PET-OMat-S (machine-learned potential) predicts that NiTa3C4 (Immm, orthorhombic) has a lowest optical phonon at the zone centre (negative if imaginary) of 93.39 cm⁻¹.
GGA-PBE gives MgLa4OS6 (P63mc, hexagonal) (using the La4MnOS6 cell parameters) a lowest optical phonon at the zone centre (negative if imaginary) of 27.16 cm⁻¹.
PET-OMat-S+D3(BJ) (machine-learned potential) gives SnZrBa2O6 (P4/mmm, tetragonal) (+1% (001) biaxial strain) a lowest optical phonon at the zone centre (negative if imaginary) of 84.00 cm⁻¹.
PET-OMat-S (machine-learned potential) gives Cd2Pt2NiCr (R3m, rhombohedral) (remark: not the ground state) a lowest optical phonon at the zone centre (negative if imaginary) of 26.55 cm⁻¹.
GGA-PBE predicts that Zn2CdMgO4 (Amm2, orthorhombic) (+1.2% (001) biaxial strain) has a lowest optical phonon at the zone centre (negative if imaginary) of 56.50 cm⁻¹.
SevenNet-0 (machine-learned potential) gives MnAuAl4 (I422) (remark: doubtful: it relaxed to a cell whose proportions differ from the given one's by over 8%) a lowest optical phonon at the zone centre (negative if imaginary) of 65.10 cm⁻¹.
SevenNet-l3i5 (machine-learned potential) gives InAlV6 (Pm-3, cubic) a lowest optical phonon at the zone centre (negative if imaginary) of 109.1 cm⁻¹.
vdW-DF gives B4 magnesium oxide a lowest optical phonon at the zone centre (negative if imaginary) of 197.8 cm⁻¹.
GFN1-xTB (tight binding) predicts that Sn2GeSi (P-4m2, tetragonal) (under 4.5 GPa) has a lowest optical phonon at the zone centre (negative if imaginary) of -44.32 cm⁻¹.
GGA-PBEsol gives HgCdTe2 (P3m1, trigonal) (under 2 GPa) a lowest optical phonon at the zone centre (negative if imaginary) of 17.86 cm⁻¹.
r²SCAN gives Ti2LaKO6 (P4/mmm, tetragonal) a lowest optical phonon at the zone centre (negative if imaginary) of -52.86 cm⁻¹.
AM05 predicts that BaB6 (Pm-3m) (+1.5% biaxial strain in the (111) plane) has a lowest optical phonon at the zone centre (negative if imaginary) of 165.7 cm⁻¹.
GGA-PBE gives a sheet of Zr3Hf2S10 a lowest optical phonon at the zone centre (negative if imaginary) of 26.47 cm⁻¹.
MACE-MPA-0 (machine-learned potential) gives Sn2Ge7Si (R3m, rhombohedral) a lowest optical phonon at the zone centre (negative if imaginary) of 33.41 cm⁻¹.
GGA-PBEsol predicts that ScGaN2 (R-3m) (+1% biaxial strain in the (0001) plane) has a lowest optical phonon at the zone centre (negative if imaginary) of 131.8 cm⁻¹ and a mean electronic relative permittivity of 9.077.
MACE-MPA-0+D3(BJ) (machine-learned potential) predicts that TiCO4 (P63mc) has a lowest optical phonon at the zone centre (negative if imaginary) of -125.8 cm⁻¹.
PET-OMat-S (machine-learned potential) predicts that In2CaSi2 (P4mm, tetragonal) has a lowest optical phonon at the zone centre (negative if imaginary) of 76.11 cm⁻¹.
GGA-PBE gives a sheet of calcium iodide a lowest optical phonon at the zone centre (negative if imaginary) of 65.32 cm⁻¹.
GGA-PBE predicts that rhombohedral perovskite lanthanum gallate (-1.2% (0001) biaxial strain) has a lowest optical phonon at the zone centre (negative if imaginary) of -45.06 cm⁻¹.
GGA-PBEsol predicts that CdMgS2 (P3m1, trigonal) has a lowest optical phonon at the zone centre (negative if imaginary) of 28.98 cm⁻¹, a mean electronic relative permittivity of 5.048 and a long-wavelength refractive index (mean over directions) of 2.247.
SevenNet-l3i5 (machine-learned potential) predicts that half-Heusler PdMnSb (F-43m, cubic) has a lowest optical phonon at the zone centre (negative if imaginary) of 126.0 cm⁻¹.
GGA-PBE gives Ga5Sb4Bi (I-4m2, tetragonal) (using the In5Sb4Bi cell parameters) a lowest optical phonon at the zone centre (negative if imaginary) of 34.88 cm⁻¹.
GGA-PBEsol predicts that Rh2ThSi2 (I4/mmm, tetragonal) (+1.2% (100) biaxial strain) has a lowest optical phonon at the zone centre (negative if imaginary) of 114.4 cm⁻¹.
PET-OMat-S (machine-learned potential) predicts that CrNbCN (R3m) has a lowest optical phonon at the zone centre (negative if imaginary) of 164.2 cm⁻¹.
PBE+D3(BJ) predicts that Cu3ZnO4 (I4mm, tetragonal) has a lowest optical phonon at the zone centre (negative if imaginary) of 94.21 cm⁻¹.
Stillinger-Weber (force field) gives ZnCdTe2 (P3m1, trigonal) a lowest optical phonon at the zone centre (negative if imaginary) of 54.04 cm⁻¹.
GGA-PBEsol predicts that Ge3TiO8 (C2/m, monoclinic) has a lowest optical phonon at the zone centre (negative if imaginary) of 117.6 cm⁻¹, a mean electronic relative permittivity of 5.205 and a long-wavelength refractive index (mean over directions) of 2.281.
GGA-PBEsol predicts that L12 Cu3Pd (+2% biaxial strain parallel to (111), zero out-of-plane strain) has a lowest optical phonon at the zone centre (negative if imaginary) of 135.3 cm⁻¹.
PET-OMAD-S+D3(BJ) (machine-learned potential) gives Al2SeS (P-6m2, hexagonal) (-1.5% (0001) biaxial strain) a lowest optical phonon at the zone centre (negative if imaginary) of -32.23 cm⁻¹.
PET-OMat-S (machine-learned potential) predicts that MoTi2VSi8 (P4/mmm, tetragonal) has a lowest optical phonon at the zone centre (negative if imaginary) of 102.9 cm⁻¹.
PET-OMAD-S (machine-learned potential) predicts that Ga3Zr (Pm-3m, cubic) has a lowest optical phonon at the zone centre (negative if imaginary) of 107.2 cm⁻¹.
r²SCAN predicts that NaCl-type scandium arsenide (+2% (001) biaxial strain) has a lowest optical phonon at the zone centre (negative if imaginary) of 204.4 cm⁻¹.